We ran r²SCAN on the (100) surface of ScMo3 [Pm-3n] and found that its surface energy σ is 2.18 J/m².

We ran GGA-PBE on the (0001) hexagonal LiOs surface [P6̄m2] (another termination) and found that its surface energy σ is 1.75 J/m².

When the (211) surface of B2 YAu [Pm-3m] is calculated with GGA-PBE, the surface energy σ is 1.01 J/m².

We ran r²SCAN on the (001) surface of RbIr2As2 [I4/mmm] and found that its surface energy σ is 0.34 J/m².

When the (011̄) triclinic ZrSiS₄ surface [P1̄] is calculated with r2SCAN+rVV10, the surface energy σ is 0.28 J/m².

We ran r2SCAN+D4 on the (0001) β-HfNCl surface and found that its surface energy σ is 0.09 J/m².

We ran r2SCAN+rVV10 on the (310) antiperovskite Li₃OCl surface and found that its surface energy σ is 0.77 J/m².

We ran r2SCAN+rVV10 on the (111) rock-salt YO surface and found that its surface energy σ is 1.03 J/m².

When the (111) L21 LaAu₂In surface is calculated with GGA-PBE, the surface energy σ is 0.79 J/m².

We ran r²SCAN on the (112̄1) hexagonal HfOsP surface [P6̄2m] and found that its surface energy σ is 1.62 J/m².

When the (130) surface of Mg5Cu3Sb5 [Imm2] is calculated with r²SCAN, the surface energy σ is 0.74 J/m².

We ran GGA-PBE on the (001) tetragonal Hg₅In₅As₆Se₄ surface [P4̄m2] (another termination) and found that its surface energy σ is 0.63 J/m².

We ran r²SCAN on the (101) tetragonal Zr₉Ni₁₁ surface [I4/m] (non-spin-polarized) and found that its surface energy σ is 1.76 J/m².

We ran r²SCAN on the (213̄1) hexagonal Pd₂P surface [P6̄2m] and found that its surface energy σ is 0.80 J/m².

When the (100) monoclinic LiAuO₂ surface [C2/m] is calculated with r2SCAN+rVV10 (remark: perhaps lowered by a distortion), the surface energy σ is 0.58 J/m².

We ran r²SCAN on the (001) tetragonal ZrSiTe surface [I4/mmm] and found that its surface energy σ is 0.06 J/m².

We ran r²SCAN on the (010) surface of CaAuSi [Imm2] and found that its surface energy σ is 1.01 J/m².

When the (10-1) surface of Ba3PtN [P21/c] is calculated with r2SCAN+rVV10 (remark: perhaps lowered by a distortion), the surface energy σ is 0.46 J/m².

When the (022̄1) trigonal LaAlN₂ surface [P3₁21] is calculated with r2SCAN+rVV10 (remark: may be polar), the surface energy σ is 2.07 J/m².

When the (0001) hexagonal TlHf₃S₆ surface [P6̄2m] is calculated with r²SCAN, the surface energy σ is 0.02 J/m².

When the (111) cubic Pa surface [Fm3̄m] is calculated with r²SCAN, the surface energy σ is 1.67 J/m².

When Cd (phase not stated) is measured, the mean surface energy is 0.675 J/m² (563 to 573 K). When the (0001) surface of hcp Cd [P63/mmc] is calculated with r2SCAN+rVV10, the surface energy σ is 0.49 J/m².

We ran r²SCAN on the (001) tetragonal KRh₂Ge₂ surface [I4/mmm] and found that its surface energy σ is 0.40 J/m².

We ran GGA-PBE on the (010) orthorhombic CsNi₂Cu₂Se₂ surface [Cmmm] (non-spin-polarized) and found that its surface energy σ is 0.21 J/m².

We ran optB86b-vdW on the (021) orthorhombic BiI₃ surface [Cmcm] (remark: perhaps lowered by a distortion) and found that its surface energy σ is 0.15 J/m².

We ran r²SCAN on the (11-22) surface of Be2ThN2 [P-3m1] and found that its surface energy σ is 1.47 J/m².

We ran r2SCAN+rVV10 on the (111) orthorhombic LaWN₃ surface [Pna2₁] and found that its surface energy σ is 1.79 J/m².

When the (310) cubic Th₄CN₃ surface [Pm3̄m] is calculated with GGA-PBE, the surface energy σ is 1.34 J/m².

In the lab, the (110) surface of GaAs (F-43m) shows a surface energy of 0.76 J/m² ((110) face, fracture surface energy). When the (110) surface of zinc-blende GaAs [F-43m] is calculated with r2SCAN+rVV10, the surface energy σ is 0.86 J/m².

We ran r²SCAN on the (202̄1) hexagonal LaIr₃B₂ surface [P6/mmm] and found that its surface energy σ is 1.69 J/m².

We ran r²SCAN on the (100) double perovskite Ba₂ScSbO₆ surface and found that its surface energy σ is 1.23 J/m².

When the (110) surface of B2 CoGa [Pm-3m] is calculated with r²SCAN, the surface energy σ is 1.60 J/m².